Crystal & Space group & Method & Result \\
\hline
Tb$_5$Ge$_3$C & P6$_3$/mcm & r²SCAN & dν/dP of the highest-wavenumber mode 6.0 cm-1/GPa; Grüneisen parameter of the highest-frequency mode 0.86; smallest Gruneisen parameter of phonon modes at 50 cm-1 and above 0.4; K$_0$ 81 GPa \\
V5Al2C3 & R-3m & r²SCAN & dν/dP of the highest-wavenumber mode 3.7 cm-1/GPa; Grüneisen parameter of the highest-frequency mode 1.04; smallest Gruneisen parameter of phonon modes at 50 cm-1 and above 1.0; K$_0$ 200 GPa \\
lithium yttrium tetraphosphate & C2/c & r²SCAN & dν/dP of the highest-wavenumber mode 4.0 cm-1/GPa; Grüneisen parameter of the highest-frequency mode 0.18; smallest Gruneisen parameter of phonon modes at 50 cm-1 and above -0.1; K$_0$ 59 GPa \\
Ba$_3$Y$_2$O$_6$ & I4/mmm & r²SCAN & dν/dP of the highest-wavenumber mode 6.5 cm-1/GPa; Grüneisen parameter of the highest-frequency mode 1.04; smallest Gruneisen parameter of phonon modes at 50 cm-1 and above -0.05; K$_0$ 91 GPa \\
MnCoRhGa & F-43m & r²SCAN & dν/dP of the highest-wavenumber mode 2.7 cm-1/GPa; Grüneisen parameter of the highest-frequency mode 1.80; smallest Gruneisen parameter of phonon modes at 50 cm-1 and above 1.8; K$_0$ 169 GPa \\
BaNb$_2$V$_2$O$_{11}$ & R-3m & r²SCAN & dν/dP of the highest-wavenumber mode 8.7 cm-1/GPa; Grüneisen parameter of the highest-frequency mode 0.76; smallest Gruneisen parameter of phonon modes at 50 cm-1 and above -5.5; K$_0$ 90 GPa \\
KNaReH$_9$ & Pnma & r²SCAN & dν/dP of the highest-wavenumber mode 10.3 cm-1/GPa; Grüneisen parameter of the highest-frequency mode 0.12; smallest Gruneisen parameter of phonon modes at 50 cm-1 and above 0.11; K$_0$ 23 GPa \\
SrCu3Ru4O12 & Im-3 & r²SCAN & dν/dP of the highest-wavenumber mode 4.7 cm-1/GPa; Grüneisen parameter of the highest-frequency mode 1.87; smallest Gruneisen parameter of phonon modes at 50 cm-1 and above -0.05; K$_0$ 234 GPa \\
CrB-type CaSi & Cmcm & r²SCAN & dν/dP of the highest-wavenumber mode 8.5 cm-1/GPa; Grüneisen parameter of the highest-frequency mode 1.26; smallest Gruneisen parameter of phonon modes at 50 cm-1 and above 1.03; K$_0$ 57 GPa \\
Ti$_2$Nb$_2$C$_3$ & C2/m & r²SCAN & dν/dP of the highest-wavenumber mode 3.5 cm-1/GPa; Grüneisen parameter of the highest-frequency mode 1.12; smallest Gruneisen parameter of phonon modes at 50 cm-1 and above 0.59; K$_0$ 216 GPa \\
In$_4$Se$_3$S$_2$ & C2/m & r2SCAN+rVV10 & dν/dP of the highest-wavenumber mode 4.5 cm-1/GPa; Grüneisen parameter of the highest-frequency mode 0.86; smallest Gruneisen parameter of phonon modes at 50 cm-1 and above 0.46; K$_0$ 49 GPa \\
ZrIn$_2$ & I4$_1$/amd & r²SCAN & dν/dP of the highest-wavenumber mode 3.8 cm-1/GPa; Grüneisen parameter of the highest-frequency mode 1.76; smallest Gruneisen parameter of phonon modes at 50 cm-1 and above 1.5; K$_0$ 90 GPa \\
CdInPS & R3m & r2SCAN+rVV10 & dν/dP of the highest-wavenumber mode 6.1 cm-1/GPa; Grüneisen parameter of the highest-frequency mode 1.28; smallest Gruneisen parameter of phonon modes at 50 cm-1 and above 0.8; K$_0$ 66 GPa \\
Mg$_2$CdTe$_3$ & Cc & r2SCAN+rVV10 & dν/dP of the highest-wavenumber mode 9.2 cm-1/GPa; Grüneisen parameter of the highest-frequency mode 1.36; smallest Gruneisen parameter of phonon modes at 50 cm-1 and above -1.6; K$_0$ 40 GPa \\
CaV$_2$O$_5$ & Pmmn & r2SCAN+U & dν/dP of the highest-wavenumber mode 0.2 cm-1/GPa; Grüneisen parameter of the highest-frequency mode 0.02; smallest Gruneisen parameter of phonon modes at 50 cm-1 and above 0.02; K$_0$ 70 GPa \\
selenium disulphide & P1 & r2SCAN+rVV10 & dν/dP of the highest-wavenumber mode -0.7 cm-1/GPa; Grüneisen parameter of the highest-frequency mode -0.01; smallest Gruneisen parameter of phonon modes at 50 cm-1 and above -0.03; K$_0$ 10 GPa \\
MnAs$_2$O$_6$ & P-31m & r2SCAN+U & dν/dP of the highest-wavenumber mode 3.9 cm-1/GPa; Grüneisen parameter of the highest-frequency mode 0.74; smallest Gruneisen parameter of phonon modes at 50 cm-1 and above 0.22; K$_0$ 141 GPa \\
Gd$_2$HfO$_5$ & C2/c & r²SCAN & dν/dP of the highest-wavenumber mode 7.6 cm-1/GPa; Grüneisen parameter of the highest-frequency mode 1.44; K$_0$ 136 GPa \\
K$_2$SiP$_2$ & Ibam & r2SCAN+rVV10 & dν/dP of the highest-wavenumber mode 9.6 cm-1/GPa; Grüneisen parameter of the highest-frequency mode 0.55; smallest Gruneisen parameter of phonon modes at 50 cm-1 and above 0.09; K$_0$ 28 GPa \\
TeSe$_2$ & C2 & r2SCAN+rVV10 & dν/dP of the highest-wavenumber mode -11.9 cm-1/GPa; Grüneisen parameter of the highest-frequency mode -1.04; smallest Gruneisen parameter of phonon modes at 50 cm-1 and above -1.04; K$_0$ 17 GPa \\
Y$_3$Cu$_4$Si$_4$ & Immm & r²SCAN & dν/dP of the highest-wavenumber mode 4.5 cm-1/GPa; Grüneisen parameter of the highest-frequency mode 1.27; smallest Gruneisen parameter of phonon modes at 50 cm-1 and above 1.27; K$_0$ 114 GPa \\
Ca$_3$MoO$_6$ & R-3 & r²SCAN & dν/dP of the highest-wavenumber mode 5.4 cm-1/GPa; Grüneisen parameter of the highest-frequency mode 0.82; smallest Gruneisen parameter of phonon modes at 50 cm-1 and above -0.4; K$_0$ 117 GPa \\
ScAu$_3$ & Pmmn & r²SCAN & dν/dP of the highest-wavenumber mode 3.5 cm-1/GPa; Grüneisen parameter of the highest-frequency mode 2.21; smallest Gruneisen parameter of phonon modes at 50 cm-1 and above 2.19; K$_0$ 133 GPa \\
Hf3ZrO8 & I-42m & r²SCAN & dν/dP of the highest-wavenumber mode 1.9 cm-1/GPa; Grüneisen parameter of the highest-frequency mode 0.51; K$_0$ 191 GPa \\